Within MACE-MPA-0 (machine-learned potential), trigonal K3NaMoWO8 (P3m1) (+1% uniaxial strain along [11-20]) (remark: doubtful: the cells may differ in a second way, such as a distortion that only some of them made, so their differences needn't come from the stated change) is found to have a lowest zone-center optical phonon frequency (negative if imaginary) of 25.33 1/cm.